DFT results

formula & functional & remark & result \\
\hline
Ni(CH3N(CH3)CH2C(CH3)O) adsorbed on Si-terminated NiSi2(111) & rev-vdW-DF2 & - & C-O bond length within the adsorbate 1.49 Å; longest C-N bond length within the adsorbate 1.51 Å \\
CH3C(O)NCH adsorbed on Rh(111) & rev-vdW-DF2 & some starts fell apart, so it may be short-lived & C-O bond length within the adsorbate 1.25 Å \\